First-principles data

Zr<sub>4</sub>FeNi (space group I422); LAK (remark: doubtful: it includes the strain energy of another functional's geometry); formation energy referenced to the I4/mcm phases of Zr<sub>2</sub>Ni and Zr<sub>2</sub>Fe: 5.345 meV per atom